- HfAu5Zn4 (space group #123), Hg on the Zn site (site 1 of 2), 1 of 16 replaced: MACE-MPA-0 (machine-learned potential) substitutional energy 0.78 eV
- CsCl2 (space group #139), K on the Cs site, 1 of 10 replaced: PBEsol substitutional energy 0.20 eV
- cubic CaSiO3 perovskite (space group #221), Hf on the Ca site, 1 of 8 replaced: PBEsol (remark: doubtful: the cell's symmetry or starting geometry may have kept it from a lower structure) substitutional energy 6.32 eV
- Ca2Ag5Zn5 (space group #47), Y on the Ca site (next to 10 Ag and 8 Zn), 1 of 4 replaced: PBEsol substitutional energy -0.11 eV
- wurtzite MgSe, Na on the Mg site, 1 of 18 replaced: MACE-MPA-0 (machine-learned potential) substitutional energy 0.77 eV
- ordered Mg0.4Cd0.6Se (space group #119), I on the Se site (site 1 of 3), 1 of 25 replaced: LDA (remark: doubtful: it includes the strain energy of another functional's geometry) substitutional energy 0.75 eV
- Ca3LaTi4O12 (space group #6), S on the O site (site 4 of 8), 1 of 24 replaced: N12 (remark: doubtful: it includes the strain energy of another functional's geometry) substitutional energy 4.45 eV
- LaRh6Si3Sb (space group #187), Pb on the Si site, 1 of 9 replaced: r²SCAN substitutional energy 1.95 eV
- Nb4AsP3 (space group Pm), Pb substituting for As (site 2 of 2), 1 in 4: MACE-MPA-0 (machine-learned potential) substitutional energy 3.15 eV
- rocksalt InP (space group #225), Au on the In site, 1 of 27 replaced: PET-OMAD-S (machine-learned potential) substitutional energy 0.31 eV
- tavorite FeSO4F (space group #15), Ti on the Fe site, 1 of 4 replaced: PBEsol (remark: not the ground state) substitutional energy -5.97 eV
- Ca3Cu2Ni2As4 (space group #164), Ti on the Ca site (next to 6 As and 6 Cu), 1 of 9 replaced: SevenNet-0 (machine-learned potential) substitutional energy 1.48 eV
- fergusonite LaNbO4, Re on the Nb site, 1 of 4 replaced: r²SCAN+D3(BJ) substitutional energy 5.34 eV
- ordered HfSe1.75Te0.25 (space group #156), As on the Se site (site 6 of 7), 1 of 21 replaced: HSE06+D3(BJ) (remark: doubtful: it includes the strain energy of another functional's geometry) substitutional energy 2.43 eV
- Co6BGe2 (space group #189), Ga on the Ge site, 1 of 6 replaced: AM05 (remark: doubtful: it includes the strain energy of another functional's geometry) substitutional energy 0.18 eV
- Zn3SbI3 (space group #6), As on the Sb site, 1 of 4 replaced: PET-MAD-S 1.6 (machine-learned potential) substitutional energy -0.48 eV
- PbCdSe2 (space group #12), Li on the Pb site (site 1 of 2), 1 of 12 replaced: r²SCAN+rVV10 (remark: doubtful: it includes the strain energy of another functional's geometry) substitutional energy -0.58 eV
- In3PAs2 (space group Pm), Ge substituting for P (site 1 of 2), 1 in 4: PET-OMat-S (machine-learned potential) substitutional energy 1.10 eV
- Sn3GeSi6 (space group Cm), P substituting for Si (site 3 of 6), 1 in 18: LDA (remark: doubtful: it includes the strain energy of another functional's geometry) substitutional energy 0.36 eV
- Mo6SnSe8 (space group R-3), Sb substituting for Sn, 1 in 4: r²SCAN substitutional energy 0.88 eV
- NiAs-type TiSe (space group #194), W on the Ti site, 1 of 18 replaced: PBEsol substitutional energy 2.93 eV
- famatinite-type Cu3AsSe4, Na on the Cu site (site 2 of 2), 1 of 15 replaced: r²SCAN+SOC (remark: doubtful: it includes the strain energy of another functional's geometry) substitutional energy -0.98 eV
- L12-ordered Fe3Pt, Si on the Pt site, 1 of 8 replaced: rMS-RPBEl (remark: doubtful: it includes the strain energy of another functional's geometry) substitutional energy -0.14 eV
- MgFeRh4Al2 (space group #123), Zn on the Al site (site 1 of 2), 1 of 8 replaced: r²SCAN substitutional energy 1.62 eV
- Pd3In (space group #221), Bi on the In site, 1 of 8 replaced: HSE06 (remark: doubtful: it includes the strain energy of another functional's geometry) substitutional energy 0.37 eV
- Nb5Ge2Sb (space group #69), As on the Sb site, 1 of 4 replaced: r²SCAN substitutional energy -0.77 eV
- GdPd2In (space group Fm-3m), Hf substituting for Gd, 1 in 8: PET-OMat-S (machine-learned potential) substitutional energy 0.27 eV
- Zn8S4Se3Te (space group #156), Br on the S site (site 3 of 4), 1 of 12 replaced: PBEsol substitutional energy 1.58 eV
- kotulskite (PdTe), Mg on the Pd site, 1 of 16 replaced: optB88-vdW (remark: doubtful: it includes the strain energy of another functional's geometry) substitutional energy -0.65 eV
- Sc5GeS5 (space group #12), N on the S site (site 2 of 3), 1 of 20 replaced: PBEsol substitutional energy 1.43 eV
- Si7C5Ge2 (space group #44), P on the Ge site, 1 of 4 replaced: r²SCAN+SOC (remark: doubtful: it includes the strain energy of another functional's geometry) substitutional energy -0.97 eV
- La2TiIr4Ge3 (space group #21), Co on the Ir site (site 1 of 3), 1 of 12 replaced: MACE-MPA-0 (machine-learned potential) substitutional energy 0.66 eV